MgZn3Se4 (P-43m), Na on Mg's site, an ordered alloy / DD-RSH-CAM / distance from the Na atom to its nearest neighbour, Se (charge +1): 2.70 Å / displacement of the Na atom from the lattice site (charge +1): 0.57 Å / distance from the Na atom to its nearest neighbour, Se (charge 0): 2.66 Å / displacement of the Na atom from the lattice site (charge 0): 0.20 Å